Computed values

ωB97M-V//ωB97X-D3(BJ) run on splitting of a free BF2Br molecule into neutral BFBr and F fragments (remark: not checked against measurements) finished: BDE(0 K) = 7.23 eV